First-principles data

HSE06 on r²SCAN geometries run on amorphous Ga-Zn-O with Ga:Zn = 2:1, O atom (bonded to 1 Ga and 2 Zn at 1.81 to 1.94 Å), defect-free, quenched sample 4 (remark: such values missed their lab check; a learned potential made the glass) finished: ¹⁷O C_Q = 5.36 MHz